DFT results

[optB88-vdW//rev-vdW-DF2] the reaction RhH(PF3)2* → Rh(PF3)2* + H* on Si-terminated MnP-type RhSi(011) (axes b < a < c) (remark: the same calculation in rev-vdW-DF2 missed its lab check): forward barrier E_a,fwd, referenced to the adsorbed reactant = 0.42 eV
[PBEsol on r2SCAN+rVV10 geometries] SrTiO3 (perovskite, 4 f.u. cell, 1 Sc in place of Ti, 1 F in place of O), lowest-energy config. found, stress = 0, SG P1, pseudocubic a ≤ b ≤ c (remark: not checked against measurements): a-axis Born effective charge averaged over the F atoms = -1.20 e, bb component of the Born effective charge tensor averaged over F sites = -2.28 e, mean F Born charge Z* parallel to the c axis = -1.45 e
[DFT (PBEsol)] wurtzite Al0.75Sc0.25N with Hf on 4.17% of the cation sites and C on 4.17% of the anion sites, no applied stress, one SQS realization with cell contents Al34Sc12Hf2C2N46, uniformly poled (one domain) (remark: the same calculation in r2SCAN+rVV10 missed its lab check): piezoelectric charge constant d33 = 24.7 pm/V, piezoelectric charge constant d31 = -8.7 pm/V, piezoelectric charge constant d15 = -2.4 pm/V, effective d33,f of a film clamped by its substrate, along c = 13.46 pm/V
[r2SCAN+rVV10] a 6-atom Mo cluster on β-Si3N4(10-10) with 4.5 NH2 and 4.5 NH per nm², lowest heaped or upright form (remark: may include a change of the surface itself): minimum Mo–Mo distance within the cluster = 2.23 Å, d_min(N_surf) = 2.27 Å, q_B(cluster) = 0.19 e, Hirshfeld-partitioned net spin moment on the supported cluster = 0.0 μ_B, binding energy of the cluster to the surface, relative to the free cluster in the same frozen geometry (positive if bound) = 5.07 eV
[B3LYP-D4/C-PCM] the third transition state in the aqueous cleavage of the Si-H bond of Si(SiH3)F2-H (a cluster model of silicon) by HF2⁻, 3 further explicit waters, etchant at 1 mol/L, associative path; at this point: Si-H breaks and H transfer: Si(central)–H(leaving) bond length = 1.681 Å, magnitude of the imaginary vibrational frequency = 901 cm-1
[r2SCAN+rVV10] HfO2(-111) (monoclinic, hydroxylated, 2.3 terminal OH nm⁻² + 2.3 bridging OH nm⁻²), surface Hf atom (bonded to 6 O, and to Br of the adsorbate; 1.7 Å below the adsorbate-free surface's top heavy atom; one of 2 alike) beside the adsorbed product of the step O-H* + HfBr4 → O-HfBr3* + HBr, 0.76 nm⁻² coverage (remark: the product may have lower forms): min. Hf-O bond distance = 1.99 Å, d_max(Hf–O) = 2.26 Å, bond length between surface Hf and adsorbate Br = 2.87 Å
[DFT (PBEsol)] interstitial O at the asymmetric 22° grain boundary (10 -9 -1 7)/(5 -11 6 7) in hcp Ru, site ranked 129 of 136 from the most stable by a learned potential, 0.84 solute atoms per nm² (remark: not checked against measurements; the solute changed the boundary's structure): ΔE_seg (reference: solute at its most stable site in bulk Ru, negative = favourable) = -0.34 eV
[scalar-relativistic r2SCAN] isolated neutral N–Sb atom pair, lowest-energy spin-unrestricted solution found: difference between the numbers of majority- and minority-spin electrons at 0.15 Å = 2, difference between the numbers of majority- and minority-spin electrons at 0.2 Å = 2, difference between the numbers of majority- and minority-spin electrons at 0.25 Å = 2, difference between the numbers of majority- and minority-spin electrons at 0.3 Å = 2, difference between the numbers of majority- and minority-spin electrons at 0.35 Å = 2, difference between the numbers of majority- and minority-spin electrons at 0.4 Å = 2
[r2SCAN meta-GGA] amorphous indium gallium zinc oxide with an atomic ratio of In:Ga:Zn = 4:1:1, O atom (bonded to 2 In and 1 Ga; 3.23 Å from the defect) at interstitial H (charge -1; as a hydroxyl; nearest metals In at 2.5 Å, Zn at 2.6 Å, In at 2.7 Å, In at 2.7 Å and In at 3.0 Å) (remark: not checked against measurements; a learned potential made the glass; it may ionize in a larger cell; metals trap two of the electrons, and in HSE06 such forms are almost never as stable as charge +1; without the cell's charged background, about 0.2 eV higher per unit of positive charge; with the core hole its sign may differ): ΔE_B(O 1s, initial state) with respect to the pristine-film O average = -0.02 eV, initial-state ΔBE(O 1s) vs. the same atom without the defect = -0.12 eV
[HSE06//r2SCAN+rVV10] HBr/SiO2(0001) (α-quartz, 0.7 molecules nm⁻² adsorbed on the clean siloxane-bridged surface), reaction HBr(g) → HBr(surface, split or whole), 1.44 nm² supercell (remark: not checked against measurements; a rebuilt layer, which a real surface needn't reach): coverage-averaged reaction energy, 0 → this coverage = -0.64 eV
[ωB97M-V//ωB97X-D3(BJ)] gaseous InMe2(nBu), name: butyldimethylindium: weight of In-centered 5p orbitals in the relaxed anion's excess-electron orbital = 58 %, weight of In-centered 5s orbitals in the relaxed anion's excess-electron orbital = 17 %, weight of C-centered 2p orbitals in the relaxed anion's excess-electron orbital = 10 %, weight of H-centered 1s orbitals in the relaxed anion's excess-electron orbital = 5 %, share of the attached electron's orbital in the relaxed anion not accounted for by the isolated atoms' occupied shells = 6 %, root-mean-square orbital radius r_rms of the excess electron (relaxed anion) = 2.4 Å
[LAK on r2SCAN geometries] amorphous indium gallium zinc oxide with an atomic ratio of In:Ga:Zn = 1:4:1, O atom (bonded to 1 In and 2 Ga; 1.68 Å from the defect) at interstitial H (charge -1; as a hydroxyl; nearest metals Ga at 2.4 Å, Ga at 2.5 Å, In at 2.6 Å, Ga at 2.7 Å and In at 2.9 Å) (remark: such values missed their lab check; a learned potential made the glass; metals trap two of the electrons, and in HSE06 such forms are almost never as stable as charge +1; includes a lasting rearrangement of the glass): ¹⁷O NMR quadrupolar coupling parameter C_Q = 5.10 MHz
[PBE0-D3(BJ)] gas-phase reaction CaCp2 + H2O → CaCp(OH) + CpH: magnitude of the imaginary vibrational frequency at the first-order saddle point = 708 cm-1, r‡(O···H), breaking = 1.427 Å, r‡(Ca···C), breaking = 2.899 Å, d_TS(C-H), forming bond = 1.268 Å, d_TS(Ca-O), forming bond = 2.139 Å
[DFT (PBEsol)] Al-terminated θ-CuAl2(110) / about 10 Å of melt-quenched TaN / Al-terminated θ-CuAl2(110) junction, most stable of 3 small samples, stacking sequence given bottom to top, close-packed rows aligned (remark: the same calculation in r2SCAN missed its lab check; a learned potential made the glass): rigid work of separation at the weakest rigid cut = 2.65 J m⁻², work of separation after relaxation at the weakest rigid cleavage plane = 2.48 J m⁻², rigid work of separation (between the lower CuAl2 and the TaN) = 3.54 J/m², rigid work of separation (between the TaN and the upper CuAl2) = 3.96 J/m²
[RPBE//rev-vdW-DF2] the reaction Ru(dmbd)* → Ru* + dmbd* on Ru/Si-terminated CsCl-type RuSi(110), dmbd: 2,3-dimethylbutadiene (remark: the barrier may be too low, as DFT didn't follow the whole path; DFT didn't follow the whole path; the saddle is mainly another motion than the bond's breaking): forward barrier E_a,fwd, referenced to the adsorbed reactant = 2.24 eV
[HSE06 hybrid DFT] substrate-free 1L black phosphorus (phosphorene) with one adsorbed Ti atom (remark: the same atoms are lower as another defect; such sites, shapes and spins missed their lab check): out-of-plane height of Ti above the monolayer's outer atomic plane in the 0 charge state = 1.58 Å, q_Bader(Ti), charge state 0 = 1.08 e, shortest Ti–P bond length, charge state -1 = 2.39 Å, out-of-plane height of Ti above the monolayer's outer atomic plane in the -1 charge state = 1.22 Å, q_Bader(Ti), charge state -1 = 1.17 e
[HSE06 ΔSCF] Al2O3 on the As-terminated (001) face of In0.5Ga0.5As, O atom (bonded to 4 Al at 1.85 to 1.93 Å; 5.6 Å into the amorphous Al2O3 from the interface) in a stack (remark: atoms' shifts narrowly missed their lab check; one small model of the interface; the alloy is an ordered stand-in): core-level shift (CLS) of O 1s from its mean binding energy at interior sites of the amorphous Al2O3 = -0.39 eV
[PBE0-D3(BJ)//ωB97X-D3(BJ)] gaseous NiBr2, name: nickel dibromide (remark: not checked against measurements): IE_v = 10.36 eV, EA_ad = 2.94 eV
[r2SCAN meta-GGA] scandium trialuminide (Al3Sc) (Pm-3m, cubic), Mg atom occupying a Sc lattice site: ΔV_rel, 216-site supercell = 1.3 Å³, separation between the defect atom and its nearest Al neighbour = 2.88 Å, net atomic charge of the Mg defect atom from Bader analysis = 1.59 e
[HSE06 ΔSCF on r2SCAN geometries] amorphous InGaZnO4, In atom (neighbours O at 2.10, 2.11, 2.18, 2.20 and 2.20 Å; nearest metal Zn at 3.28 Å), defect-free, melt-quenched sample 1 (remark: not checked against measurements; a learned potential made the glass): In 3d XPS binding energy shift vs. the mean over In atoms in the defect-free film = 0.53 eV
[LAK + Landauer transport] fcc Al Σ3 [1-10] ATGB with (11 11 -1)/(115) planes (remark: the same calculation in r2SCAN missed its lab check): RA product = 0.249 fΩ m², R̄ (incident from (11 11 -1) grain) = 23.5 %, R̄ (incident from (115) grain) = 27.8 %, Landauer conductance per unit area = 1.029 ×10¹⁵ S/m²
[DFT (PBEsol)] silicon-I, Au diffusing interstitially, path: the lowest for long-range travel, charge +1: E_m = 0.05 eV
[r2SCAN meta-GGA] a-In-Zn-O (cation ratio In:Zn = 1:5), O atom (neighbours Zn at 1.94 Å (which has 4 O), In at 2.10 Å (5 O), In at 2.16 Å (5 O), Zn at 2.21 Å (4 O); 2.56 Å from the defect) at interstitial H (charge -1; as H on metal; nearest metals Zn at 1.6 Å, In at 2.1 Å, Zn at 2.6 Å, Zn at 3.2 Å and Zn at 3.2 Å) (remark: not checked against measurements; a learned potential made the glass; usually not the lowest form at this charge; without the cell's charged background, about 0.2 eV higher per unit of positive charge; with the core hole its sign may differ): ΔE_B(O 1s, initial state) with respect to the pristine-film O average = 0.20 eV, initial-state ΔBE(O 1s) vs. the same atom without the defect = -0.80 eV
[LAK on r2SCAN geometries] amorphous In2O3, O atom (bonded to 3 In; 3.70 Å from the defect) at interstitial H (charge -1; as H on metal; nearest metals In at 1.8 Å, In at 2.0 Å, In at 3.1 Å, In at 3.4 Å and In at 3.4 Å) (remark: such values missed their lab check; a learned potential made the glass; usually not the lowest form at this charge; includes a lasting rearrangement of the glass): ¹⁷O NMR quadrupolar coupling parameter C_Q = 3.43 MHz
[rev-vdW-DF2//r2SCAN+rVV10] (100) surface of copper carrying 1.0 I per nm² on the terrace, etch step *CuI + *I → CuI2(g) (the Cu is an adatom, and takes I from the terrace), 1.01 nm² supercell (remark: not checked against measurements; its electronic state is in doubt; the open-shell product is less sure): ΔE_r for forming the separated products = 3.77 eV, energy of the desorbed gaseous product relative to its adsorbed state = 3.70 eV
[r2SCAN+rVV10] amorphous Al2O3 with 7.2 OH per 100 Å² of surface, reaction [C4H9O3P]H* + Ru(EtCp)2 → [C4H9O3P]Ru(EtCp)* + EtCpH (Ru(EtCp)2 = bis(ethylcyclopentadienyl)ruthenium) at a full inhibitor layer of butylphosphonic acid (bound by BuPO3H2 + OH* → PC4H10O3* + H2O; 5.4 per nm²), less one molecule per cell,, surface cell area 1.11 nm² (remark: one patch of a glass that a learned potential made; the reference layer relaxed to a lower form; the slab has a lower form): net Bader charge of the reacting H atom at the TS = 0.44 e, net Bader charge of the reacting Ru atom at the TS = 0.81 e, net Bader charge of the reacting C atom at the TS = -0.18 e
[transition-state theory on rev-vdW-DF2//r2SCAN+rVV10] amorphous TiO2 with 4.1 OH per 100 Å² of surface, reaction [C4H9O3P]H* + MoCl5 → [C4H9O3P]MoCl4* + HCl at a full inhibitor layer of butylphosphonic acid (bound by BuPO3H2 + OH* → PC4H10O3* + H2O; 3.4 per nm²), less one molecule per cell,, A = 1.46 nm², P = 10 Pa (remark: not checked against measurements; from a constrained structure, not a true saddle; one patch of a glass that a learned potential made; the products lie above the transition state; the reference layer relaxed to a lower form; with estimated vibrations): activation energy for reaction out of the adsorbed state from the Arrhenius equation at 400 °C = 0.52 eV, log10 of the first-order rate constant for reaction of the adsorbed species, in s⁻¹, at 400 °C = 9.3, log10 of the reactive sticking coefficient at 400 °C = -1.9
[RPBE//rev-vdW-DF2] Rh(CH2CHCH2)* dissociation into Rh* and CH2CHCH2* on O-precovered Rh(111) (11.9 O/nm²), supercell area of 1.01 nm² (remark: the barrier may be too high, as the path starts above the reactants' lowest state; the layer rearranges into a higher form than its reference, and a lower one may exist): E_TS(covered) − E_TS(clean), both relative to the gas phase = 1.94 eV
[B2GP-PLYP-D3(BJ)//ωB97X-D3(BJ)] gas-phase negative ion formation via e⁻ + SiH3Cl → SiH3 + Cl⁻ (remark: not checked against measurements): thermochemical threshold at 0 K = 1.07 eV
[rev-vdW-DF2 on r2SCAN+rVV10 geometries] P-doped amorphous SiO2 (PSG) with eight Si atoms for every P atom (simulation cell Si32P4O74), reaction P-O + H2O → P-OH + H-O of one molecule with one P-O bond, at a representative 1.54 Å P–O bond, attacked P coordinated by 4 O, leaving O by 1 P and 1 Si, P–O–Si angle 157° (remark: barely checked against measurements; the glass is a bond-switching model; other bonds change too; probably about 0.2 eV too low, to judge by coupled cluster on molecules; the highest of 2 saddles; the H passes by way of another atom; includes the molecule's move from another atom, where it may react more easily; a higher saddle may lie on the way): E_act with respect to the molecule's most favorable state next to the bond = 0.81 eV
[PBEsol ΔSCF on HSE06 geometries] bilayer of a-HfO2 on top of a-In3GaZn2O8, In atom (bonded to 5 O at 2.06 to 2.16 Å; 2.6 Å from the defect's centre; 3.2 Å into the amorphous In3GaZn2O8 from the interface) at N on O's site with added H (charge +2; 1.6 Å into the amorphous In3GaZn2O8 from the interface) in a stack (remark: atoms' shifts narrowly missed their lab check; one small model of the interface; includes a wider rearrangement of the stack; a lower structure may be missing): ΔE_B(In 3d) relative to the same atom in the defect-free system = 0.47 eV, In 3d initial-state shift referenced to the same atom without the defect = 0.47 eV, ΔE_B^final(In 3d), screening term only, vs. the same atom without the defect = 0.00 eV
[ωB97M-V/SMD//B3LYP-D4 with no outer waters] the aqueous equilibrium [Fe(H2O)6]³⁺ + C2F3O2⁻ ⇌ [Fe(C2F3O2)(H2O)5]²⁺ + H2O, ligand, in any protonation state: trifluoroacetate (remark: this method missed its lab check; the method's mean absolute error on like measurements is 8.1 log units): log K for binding at 25 °C = 7.2, standard-state reaction Gibbs free energy (25 °C) = -41.3 kJ/mol